{"formula": "Mo(100)/GaF3(01-12)", "xc": "r²SCAN+rVV10", "remark": "this method failed a lab check: work of separation", "ideal work of separation (W_sep) [J/m²]": 1.82}
{"formula": "hexagonal YSi2(10-10)/NdN(100)", "xc": "r²SCAN+rVV10", "minimum distance across the interface d_min [Å]": 1.76, "interfacial dipole shift [eV]": 1.76}
{"formula": "Fm-3m Ag(111) on Pca21 ZrO2(210)", "xc": "r²SCAN+rVV10", "minimum distance across the interface d_min [Å]": 2.38, "interfacial dipole shift [eV]": 0.47}
{"formula": "crystalline Ta3NbN4/a-HfO2 gate stack", "xc": "r²SCAN with HSE06 band edges", "remark": "a learned potential made the glass; doubtful", "p-type Schottky barrier [eV]": 3.074}
{"formula": "BeTe(110) covered by Pd4S(100)", "xc": "r²SCAN+rVV10 with HSE06 band edges", "remark": "this method failed a lab check: a barrier's change between two metals on one substrate", "n-type Schottky barrier [eV]": 1.61, "p-type Schottky barrier [eV]": 0.78}
{"formula": "VIr3(110)/CaTiO3(100)", "xc": "r²SCAN+rVV10", "remark": "this method failed a lab check: work of separation", "ideal work of separation (W_sep) [J/m²]": 2.40}
{"formula": "Pt(100)/WO3(001)", "xc": "r²SCAN+rVV10", "remark": "this method failed a lab check: work of separation", "ideal work of separation (W_sep) [J/m²]": 0.71}
{"formula": "AlGaAs (37.5% Al)–AlAsP (6.25% P) heterointerface (substrate: AlAs0.75P0.25(110))", "xc": "HSE06 + spin-orbit coupling", "conduction band offset Ec(AlAs0.9375P0.0625) − Ec(Al0.375Ga0.625As) [eV]": -0.343, "valence band offset Ev(Al0.375Ga0.625As) − Ev(AlAs0.9375P0.0625) [eV]": 0.402, "calculated band gap Eg of Al0.375Ga0.625As [eV]": 1.854, "calculated band gap Eg of AlAs0.9375P0.0625 [eV]": 1.913}
{"formula": "F-43m GaP(100) on I-42m Ag2ZnSnS4(001)", "xc": "r²SCAN+rVV10 with HSE06 band edges", "valence band offset Ev(GaP) − Ev(Ag2ZnSnS4) [eV]": 1.15, "conduction band offset Ec(GaP) − Ec(Ag2ZnSnS4) [eV]": 2.04}
{"formula": "Zr2Si on AlAs(110)", "xc": "r2SCAN meta-GGA", "specific interface energy γi [J/m²]": 1.04}
{"formula": "Si3Ge(112) [diamond structure (110)]/orthorhombic perovskite BaTiO3(010)", "xc": "r²SCAN+rVV10", "ideal work of separation (W_sep) [J/m²]": 1.69, "minimum distance across the interface d_min [Å]": 1.70, "interfacial dipole shift [eV]": 1.59}
{"formula": "FeSe2(101)/ZnSe(110)", "xc": "r²SCAN+rVV10", "ideal work of separation (W_sep) [J/m²]": 0.51, "minimum distance across the interface d_min [Å]": 2.54, "interfacial dipole shift [eV]": -0.28}
{"formula": "P_Si substitutional defect at the interface of beta-Si3N4 on Si(111)", "case": "1.95 x 10^14 cm^-2", "xc": "HSE06 hybrid DFT", "remark": "another sort of site lies lower; a nearly equal site gives another shift; energies inside the insulator are largely the cost of charging the slab; an idealized interface; this method failed its lab check", "total energy with the impurity replacing Si in the interior of Si minus that with it at the main interface site [eV]": 0.25, "energy at the substitutional site in the third Si atomic layer relative to the main interface site [eV]": 0.00, "substitutional site energy on the N site at the interface, relative to the main interface site [eV]": -0.53}
{"formula": "TaN(10-10) (P-6m2)/LiNbO3(11-20)", "xc": "r²SCAN+rVV10", "remark": "this method failed a lab check: work of separation", "ideal work of separation (W_sep) [J/m²]": 1.88}
{"formula": "crystalline NbAlC2 on amorphous Al2O3 with 4.5 O/nm² between them", "xc": "r2SCAN meta-GGA", "remark": "a learned potential made the glass; this method failed its lab check", "effective metal work function [eV]": 4.102}
{"formula": "InSb(110)/Mg2SiO4(010)", "xc": "r²SCAN+rVV10 with HSE06 band edges", "valence band offset Ev(InSb) − Ev(Mg2SiO4) [eV]": 3.48, "conduction band offset Ec(InSb) − Ec(Mg2SiO4) [eV]": -3.21}
{"formula": "LaRh2/InGaP2(001) interface", "xc": "r2SCAN meta-GGA", "specific interface energy γi [J/m²]": -0.50}
{"formula": "MgAl2O4(110)/Nb(110)", "xc": "r²SCAN+rVV10", "remark": "an idealized interface; this method failed its lab check", "frozen-ion inverse interfacial capacitance [m²/F]": -1.6, "added EOT (electronic response only) [Å]": -0.6}
{"formula": "InSn on amorphous HfO2", "xc": "r2SCAN meta-GGA", "remark": "a learned potential made the glass; this method failed a lab check: effective work function on HfO₂", "effective metal work function [eV]": 4.021}
{"formula": "RbF(100)/rhombohedral BaTiO3(11-20)", "xc": "r²SCAN+rVV10 with HSE06 band edges", "valence band offset Ev(RbF) − Ev(BaTiO3) [eV]": -2.16, "conduction band offset Ec(RbF) − Ec(BaTiO3) [eV]": 1.92}
{"formula": "Cu3Au(111) on C(110) (diamond structure)", "xc": "r²SCAN+rVV10", "remark": "this method failed its lab check", "separation work [J/m²]": 2.69, "work of adhesion (lesser of the work of separation and twice the metal surface energy) [J/m²]": 2.69}
{"formula": "NbAl3/ZnO(000-1) interface", "xc": "r²SCAN with HSE06 band edges", "remark": "this method failed its lab check", "n-type Schottky barrier [eV]": -0.04, "p-type Schottky barrier [eV]": 2.53}
{"formula": "Pnma CaTiO3(010) on R-3m LiCoO2(10-14)", "xc": "r²SCAN+rVV10 with HSE06 band edges", "valence band offset Ev(CaTiO3) − Ev(LiCoO2) [eV]": -0.84, "conduction band offset Ec(CaTiO3) − Ec(LiCoO2) [eV]": -1.17}
{"formula": "GaAs/Al0.375Ga0.625As on AlAs(001)", "xc": "HSE06 + spin-orbit coupling", "conduction band offset Ec(Al0.375Ga0.625As) − Ec(GaAs) [eV]": 0.292, "valence band offset Ev(GaAs) − Ev(Al0.375Ga0.625As) [eV]": 0.223, "calculated band gap Eg of GaAs [eV]": 1.271, "calculated band gap Eg of Al0.375Ga0.625As [eV]": 1.786}
{"formula": "a-Al0.5Mg0.5O0.91N0.23 deposited on 1L-WS2", "xc": "r2SCAN meta-GGA", "remark": "a learned potential made the glass; this method failed its lab check", "mass density of the insulator [g/cc]": 2.876, "high-frequency dielectric constant of the insulator": 3.073}
{"formula": "Fd-3m LaPt2(110) on Pnma SrTa2O6(100)", "xc": "r²SCAN+rVV10", "minimum distance across the interface d_min [Å]": 2.36, "interfacial dipole shift [eV]": -0.67}
{"formula": "ScN(100)/ScVO4(110)", "xc": "r²SCAN+rVV10", "ideal work of separation (W_sep) [J/m²]": 1.12, "minimum distance across the interface d_min [Å]": 1.75, "interfacial dipole shift [eV]": -1.12}
{"formula": "ScAl3(100)/Mg2Sn(111)", "xc": "r²SCAN+rVV10", "minimum distance across the interface d_min [Å]": 2.70, "interfacial dipole shift [eV]": 0.49}
{"formula": "F-43m CdTe(110) on P21/m HfSe3(001)", "xc": "r²SCAN+rVV10 with HSE06 band edges", "valence band offset Ev(CdTe) − Ev(HfSe3) [eV]": 0.27, "conduction band offset Ec(CdTe) − Ec(HfSe3) [eV]": 0.73}
{"formula": "V3S(110)/BeO2H2(001)", "xc": "r²SCAN+rVV10", "minimum distance across the interface d_min [Å]": 2.17, "interfacial dipole shift [eV]": 0.92}
{"formula": "FePd(101)/PtSn2(111)", "xc": "r²SCAN+rVV10", "ideal work of separation (W_sep) [J/m²]": 2.15, "minimum distance across the interface d_min [Å]": 2.64, "ΔΦ (FePd relative to PtSn2) [eV]": 0.46}
{"formula": "t-HfO2(101)/Pd(111)", "xc": "r²SCAN+rVV10", "remark": "this method missed its lab check", "out-of-plane static dielectric constant of the film material (bulk value)": 66.3, "high-frequency relative permittivity ε∞ of the film's bulk crystal along the interface normal": 4.78}